DFT results

At the AFQMC on cohesion (with the RPA's size correction) level, BaAu2O2 in I41/amd, tetragonal shows a cohesive energy from auxiliary-field quantum Monte Carlo of 4.12 eV atom⁻¹ and a correlation share of E_coh of 54 %.

According to AFQMC on cohesion (with the RPA's size correction), Mg2Sc3ZrON5 in Pm, monoclinic has a cohesive energy from auxiliary-field quantum Monte Carlo of 6.06 eV atom⁻¹ and a correlation share of E_coh of 38 %.

At the AFQMC on cohesion (with the RPA's size correction) level, Be3Zn3P4 in Pm shows a cohesive energy from auxiliary-field quantum Monte Carlo of 3.13 eV atom⁻¹ and a correlation share of E_coh of 45 %.

According to AFQMC on cohesion (with the RPA's size correction), LiMoAsS in R3m, rhombohedral has a cohesive energy from auxiliary-field quantum Monte Carlo of 4.46 eV atom⁻¹ and a correlation share of E_coh of 74 %.

At the AFQMC on cohesion (with the RPA's size correction) level, chalcopyrite BeSiAs2 in I-42d, tetragonal shows a cohesive energy from auxiliary-field quantum Monte Carlo of 3.86 eV atom⁻¹ and a correlation share of E_coh of 43 %.

At the AFQMC on cohesion (with the RPA's size correction) level, Li4SeO5 in I4/m, tetragonal shows a cohesive energy from auxiliary-field quantum Monte Carlo of 3.98 eV atom⁻¹ and a correlation share of E_coh of 47 %.

At the AFQMC on cohesion (with the RPA's size correction) level, CaZr(BO3)2 in R-3, rhombohedral shows a cohesive energy from auxiliary-field quantum Monte Carlo of 6.86 eV atom⁻¹ and a correlation share of E_coh of 27 %.

At the AFQMC on cohesion (with the RPA's size correction) level, Li4C3 in C2/m shows a cohesive energy from auxiliary-field quantum Monte Carlo of 4.26 eV atom⁻¹ and a correlation share of E_coh of 34 %.

According to AFQMC on cohesion (with the RPA's size correction), CsInO2 in R-3m, rhombohedral has a cohesive energy from auxiliary-field quantum Monte Carlo of 3.88 eV atom⁻¹ and a correlation share of E_coh of 52 %.

At the AFQMC on cohesion (with the RPA's size correction) level, Be3WMo2N6 in P3m1, trigonal shows a cohesive energy from auxiliary-field quantum Monte Carlo of 6.03 eV atom⁻¹ and a correlation share of E_coh of 58 %.

At the AFQMC on cohesion (with the RPA's size correction) level, Y2SnSe4 in C2/m, monoclinic shows a cohesive energy from auxiliary-field quantum Monte Carlo of 4.89 eV atom⁻¹ and a correlation share of E_coh of 34 %.

At the AFQMC on cohesion (with the RPA's size correction) level, Be13C5N2 in P4/mmm shows a cohesive energy from auxiliary-field quantum Monte Carlo of 5.10 eV atom⁻¹ and a correlation share of E_coh of 26 %.

At the AFQMC on cohesion (with the RPA's size correction) level, LiScRhSb in F-43m, cubic shows a cohesive energy from auxiliary-field quantum Monte Carlo of 4.51 eV atom⁻¹ and a correlation share of E_coh of 70 %.

At the AFQMC on cohesion (with the RPA's size correction) level, YNb3O6 in P-62m shows a cohesive energy from auxiliary-field quantum Monte Carlo of 7.24 eV atom⁻¹ and a correlation share of E_coh of 45 %.

According to AFQMC on cohesion (with the RPA's size correction), MgHgSeS in R3m has a cohesive energy from auxiliary-field quantum Monte Carlo of 2.86 eV atom⁻¹ and a correlation share of E_coh of 40 %.

At the AFQMC on cohesion (with the RPA's size correction) level, Be3AlN3 in P63/mmc shows a cohesive energy from auxiliary-field quantum Monte Carlo of 5.38 eV atom⁻¹ and a correlation share of E_coh of 32 %.

At the AFQMC on cohesion (with the RPA's size correction) level, HgBeTe2 in I-42d, tetragonal shows a cohesive energy from auxiliary-field quantum Monte Carlo of 2.54 eV atom⁻¹ and a correlation share of E_coh of 47 %.

At the AFQMC on cohesion (with the RPA's size correction) level, Be2SiO4 in I-42d shows a cohesive energy from auxiliary-field quantum Monte Carlo of 6.27 eV atom⁻¹ and a correlation share of E_coh of 27 %.

At the AFQMC on cohesion (with the RPA's size correction) level, YAgOTe in P4/nmm, tetragonal shows a cohesive energy from auxiliary-field quantum Monte Carlo of 5.14 eV atom⁻¹ and a correlation share of E_coh of 36 %.

At the AFQMC on cohesion (with the RPA's size correction) level, Be2O(CN2) in P-4m2, tetragonal shows a cohesive energy from auxiliary-field quantum Monte Carlo of 5.80 eV atom⁻¹ and a correlation share of E_coh of 32 %.

According to AFQMC on cohesion (with the RPA's size correction), CsSrI3 in Cmcm, orthorhombic has a cohesive energy from auxiliary-field quantum Monte Carlo of 3.26 eV atom⁻¹ and a correlation share of E_coh of 26 %.

At the AFQMC on cohesion (with the RPA's size correction) level, GeSiO4 in I-4 shows a cohesive energy from auxiliary-field quantum Monte Carlo of 5.72 eV atom⁻¹ and a correlation share of E_coh of 34 %.

At the AFQMC on cohesion (with the RPA's size correction) level, AgBr in P63/mmc shows a cohesive energy from auxiliary-field quantum Monte Carlo of 2.63 eV atom⁻¹ and a correlation share of E_coh of 44 %. As measured, AgBr (Fm-3m) has a cohesive energy of 496.8 kJ/mol (enthalpy of atomisation at 298.15 K).

According to AFQMC on cohesion (with the RPA's size correction), SrScIO6 in P312, trigonal has a cohesive energy from auxiliary-field quantum Monte Carlo of 4.71 eV atom⁻¹ and a correlation share of E_coh of 47 %.